Simulation summary

ScCu2Al (Fm-3m) by r2SCAN → formation energy of the most stable exchange antisite pair 1.25 eV
PtGeTe (#198) by r2SCAN+rVV10 → formation energy of the most stable exchange antisite pair 0.58 eV
BaMn2Si2 (#139), elements: metals by r2SCAN → formation energy of the most stable exchange antisite pair 2.31 eV
C14 HfAl2 (#194) by r2SCAN → formation energy of the most stable exchange antisite pair 2.81 eV
Mn2RhTe6 (#162) by r2SCAN → formation energy of the most stable exchange antisite pair 0.01 eV
In2BiSe (#123) by r2SCAN+rVV10 → formation energy of the most stable exchange antisite pair 0.42 eV
Ag2MgSiTe4 (#121) by r2SCAN+rVV10 → formation energy of the most stable exchange antisite pair 0.10 eV
LiBaSb (#194) by r2SCAN+rVV10 → formation energy of the most stable exchange antisite pair 2.68 eV